DFT results

With SevenNet-l3i5 (machine-learned potential), we obtain for a neutral fluorine vacancy (3-fold site) in orthorhombic perovskite sodium magnesium fluoride (40-atom cell, from the pure elements) a defect formation enthalpy ΔH$_{f}$ of 5.57 eV. Calculations on the SnTi$_{3}$ (111) surface (space group #221) (9.6 Å film) with PET-OMAD-S (machine-learned potential) yield a surface energy σ of 1.52 J/m^2. Calculations on MnP-type platinum monogermanide with DFT-LDA yield an average DOS within approximately ±0.2 eV of the Fermi level of 0.259 states/eV per atom. Calculations on the (111) surface of Cu2O (space group Pn-3m) (4.9 Å film) with vdW-DF2 yield a surface energy σ of 0.83 J/m^2. Calculations on Al$_{2}$C$_{4}$TaTi$_{5}$ (space group #156) with SevenNet-0 (machine-learned potential) yield a polycrystalline shear modulus in the Voigt-Reuss-Hill approximation of 76.36 GPa, an E$_{Hill}$ of 198.1 GPa, a c$_{11}$ of 297.7 GPa, a c$_{12}$ of 124.0 GPa, a c$_{13}$ of 101.0 GPa and a c$_{33}$ of 234.5 GPa. With r2SCAN meta-GGA, we obtain for a neutral phosphorus vacancy (site 2 of 3) in AsGa$_{5}$P$_{3}$Sb (space group #8) (30-atom cell) an average nearest-neighbor outward relaxation at the defect site of -0.176 Å and a greatest distance moved by any host atom of 0.426 Å. With DFT (PBE), we obtain for the manganese phosphide (100) surface (space group #62) (7.7 Å film) a magnetic moment of 0.98 μ_B/atom. Calculations on the AlGaN$_{2}$ (11$\bar{2}$0) surface (space group #156) (4.7 Å film) with PBE+D4 yield a calculated lowest direct bandgap of 1.648 eV. With DFT (PBEsol), we obtain for the (010) surface of FeCoNi (space group Imm2) (8.8 Å film) a magnetic moment of 1.69 μ_B/atom. Calculations on a (0001) slab of tellurium (about 12 Å thick) with PW91 yield a calculated bandgap of 0.23 eV. With PBE+D3(BJ), we obtain for S$_{7}$Sb$_{8}$Se$_{5}$ (space group #6) a unit cell dimension a of 11.04 Å, a lattice constant b of 3.897 Å, a lattice constant c of 11.48 Å, a theoretical density of 5.357 g/cm^3, an average distance from each atom to its closest neighbor of 2.587 Å and a β (conventional cell) of 90.45 deg. Calculations on a neutral molybdenum vacancy in C$_{2}$MoSi (space group #186) (32-atom cell) with DFT (PBE) yield an average nearest-neighbor outward relaxation at the defect site of 0.146 Å and a greatest distance moved by any host atom of 0.174 Å.